Simulation summary

## HfGe2N4 [I-42d]
r²SCAN results
ρ: 7.716 g/cm^3
mean NN distance: 1.882 angstrom
cell parameter a: 7.286 angstrom
c: 6.159 angstrom
mean nearest-neighbour (NN) distance of hafnium for a coordination number of 8: 2.463 angstrom
mean nearest-neighbour (NN) distance of germanium for a coordination number of 8: 2.473 angstrom

## ZrVGa [I4/mmm]
PET-OMat-S (machine-learned potential) results
bulk elastic modulus: 124 GPa

## Au2ZrP2 [P-3m1]
MS2 results
density of states within about 0.2 eV of the Fermi energy: 0.130 states/eV per atom

## Mg4La2AlInO2 [I4/mmm]
MACE-MPA-0 (machine-learned potential) results
min. optical phonon freq. at Γ (imag. as negative): -41.22 1/cm

## AgGa3As2Se2 [P-4m2], (110) biaxial strain, ε_∥ = +2.4%, ε_⊥ = 0
HSE results
calculated smallest valence-to-conduction band gap at the same k-point: 0.667 eV
E_strain: 11.27 meV per atom
mean biaxial stress (tension positive): 2.953 GPa

## HgSnBiP [I212121]
GGA-PBEsol results
atomic volume: 30.4 Å3/atom

## TaPt [P4/nmm]
WC results
density of states within about 0.2 eV of the Fermi energy: 0.471 states/eV per atom
⟨v_F⟩: 5.541 10⁵ m/s

## Sc4PAsBi2 [P2/m]
HSE results
density of states within about 0.2 eV of the Fermi energy: 0.150 states/eV per atom
VRH shear modulus G: 46.90 GPa
VRH Young's modulus: 117.7 GPa
Hill-averaged Poisson ratio: 0.255
aggregate compressional wave velocity V_P: 4.733 km s⁻¹
shear sound speed (polycrystalline): 2.714 km s⁻¹

## La2PdCuAl4 [Amm2]
PET-MAD-S 1.6 (machine-learned potential) results
bulk elastic modulus: 75 GPa

## Zn2SnGeN4 [I-4], ε_[001] = -1%, uniaxial
HSE results
calculated smallest valence-to-conduction band gap at the same k-point: 2.034 eV

## CaFeO3 [Pm-3m], in the unit cell of BaFeO3
GGA-PBEsol results
total magnetic moment per atom: 0.71 Bohr magnetons per atom

## ZrRhPdAu [Pmmm], ε_[010] = -1.6%, uniaxial
LDA results
density of states within about 0.2 eV of the Fermi energy: 0.186 states/eV per atom
⟨v_F⟩: 3.629 10⁵ m/s

## AuAlSe2 [I-42d]
HSE results
calculated bandgap energy: 1.15 eV

## W2NbC2Si [Amm2]
MACE-MPA-0 (machine-learned potential) results
min. optical phonon freq. at Γ (imag. as negative): 63.26 1/cm

## stannite Cu2ZnGeS4 [I-42m], -1.5% biaxial strain in the (001) plane
r²SCAN results
min. optical phonon freq. at Γ (imag. as negative): 82.73 1/cm

## Sb2AlNAs2 [P3m1]
LDA results
remark: without LO-TO splitting
highest phonon wavenumber at q = 0 (without LO–TO splitting): 405 1/cm